Computed values

| Crystal | Symmetry | Method | Remark | Result |
|---|---|---|---|---|
| SrLaGa3O7 | Cmm2 | r²SCAN+U, at the ground state's structure | - | Ce(III) 5d level depth below EC (est.) -0.35 eV |
| SnZrSc | P4/nmm, no. 129 | DFT-r2SCAN | - | theoretical density 5.93 g cm⁻³; decomposition energy ΔEd (compound minus competing phases) 1 meV/atom; cohesive energy per atom 4.95 eV/atom; D(EF) 0.54 per eV per atom |
| Sb2AsSe | Cm, no. 8 | r²SCAN+rVV10 | - | bulk modulus K 42 GPa |
| Zn2Cd2TeSe3 | C2, no. 5 | DFT-r2SCAN | - | electronic contribution to the dielectric constant from r2SCAN 6.86 |
| Nb36PdSr5O96 | Pm, no. 6 | DFT-r2SCAN | - | heat of formation -2.91 eV/atom |
| chalcopyrite silver aluminium telluride | - | DFT-r2SCAN | - | theoretical density 5.27 g cm⁻³; decomposition energy ΔEd (compound minus competing phases) -46 meV/atom; cohesive energy per atom 3.19 eV/atom |
| CaBaGe | Pnma, no. 62 | G0W0 with spin-orbit coupling | - | calculated energy gap 0.75 eV |
| (023) ordered Mg0.125Zn0.875O surface | Cm, no. 8 | DFT-r2SCAN | - | surface formation energy 1.22 J m⁻² |
| (001) In3AgAs2S2 surface | P-4m2, no. 115 | r²SCAN+rVV10 | - | semilocal EA 5.13 eV; VBM depth below vacuum (semi-local functional) 5.42 eV |
| PtTi3C | Cmcm, no. 63 | DFT-r2SCAN | - | cell volume per atom 14.1 A^3/atom |
| V2O5H2 | C2/m, no. 12 | r²SCAN+U+rVV10 | the magnetic order is undecided | largest atom-resolved magnetic moment 0.79 Bohr magnetons; magnetization 0.27 T; ferromagnetic stabilization energy relative to the lowest competing magnetic order 1 meV per magnetic atom |
| ordered HgTe0.75Se0.25 | P-43m, no. 215 | DFT-HSE06 | - | calculated energy gap 0.00 eV |